First-principles data

The reaction CH3S* → CH3* + S* at a full inhibitor layer of methanethiol (bound by MeSH → CH3S* + ½ H2; 8.1 per nm²) on clean (110) surface of tungsten (in-plane cell area 1.48 nm²) was studied in transition-state theory on optB88-vdW//r2SCAN+rVV10 (remark: r2SCAN+rVV10 missed its lab check on layers' densities and losses; a higher saddle may lie on the way; other bonds change too; the product can fall back, so it assumes a further step that takes 1 s; the products may lie far above their lowest places), where its log₁₀ of the net reaction rate per surface site (s⁻¹) at 150 °C, side reactions ignored equals -2.9, its log₁₀ of the net reaction rate per surface site (s⁻¹) at 250 °C, side reactions ignored equals -2.3, its log₁₀ of the net reaction rate per surface site (s⁻¹) at 350 °C, side reactions ignored equals -2.0 and its log₁₀ of the net reaction rate per surface site (s⁻¹) at 450 °C, side reactions ignored equals -1.7.